First-principles data

Pd₃In intermetallic (Pm3̄m, no. 221) was studied in PBEsol, where its volume per atom equals 15.6 Å³ per atom.
Within PBEsol+DMFT, TiSCl (C2/m, no. 12) is found to have a largest screened d-shell local moment in the paramagnetic phase of 0.370 Bohr magnetons, a maximum short-time (τ = 0) d-shell moment of 1.518 Bohr magnetons and a quasiparticle mass enhancement factor m*/mb of 1.475.